the (001) orthorhombic BaCa2Sn surface in Cmcm, No. 63 (9.0 Å film) was studied in HSE03+SOC (remark: doubtful: it includes the strain energy of another functional's geometry), where its γ_surf equals 0.58 J/m^2. Within HSE12, Mg4NbRh5 in P4/mmm is found to have an electronic density of states near the Fermi level (within about 0.2 eV) of 0.284 states/eV per atom. trigonal BaSrNiF6 in P3m1, No. 156 was studied in WC, where its net spin moment equals 0.22 μB/atom. the (010) monoclinic PdAg4Sn surface in C2/m, No. 12 (8.5 Å film) was studied in optB88-vdW (remark: doubtful: it includes the strain energy of another functional's geometry), where its γ_surf equals 0.89 J/m^2.